Computed values

Formula	Case	Functional	Contribution of niobium 4d atomic orbitals to the molecular orbital holding the excess electron in the dissociated anion [%]	Contribution of fluorine 2p atomic orbitals to the molecular orbital holding the excess electron in the dissociated anion [%]	Fraction of the fragmented anion's excess-electron orbital lying outside the occupied free-atom shells [%]	RMS radius of the excess-electron orbital in the fragmented anion [Å]
gaseous NbF5(NCMe)	name: (acetonitrile)pentafluoroniobium	ωB97M-V//ωB97X-D3(BJ)	69	21	10	1.3